Simulation summary

- TlMg15ScSi7O32 (space group Cm): r2SCAN0 net moment 0.00 μB/atom
- tetragonal Co2LuB2 (space group I4/mmm): r²SCAN theoretical band gap 0.00 eV
- triclinic ThMnBi26AsSe18S2 (space group P1): r2SCAN+rVV10 shear modulus 16 GPa, Young's modulus 42 GPa
- hexagonal WHf2C3 (space group P63/mmc): r²SCAN density 13.78 g/cm³, energy above competing phases 13 meV/atom, cohesive energy 8.03 eV/atom, states at Fermi level 0.02 per eV per atom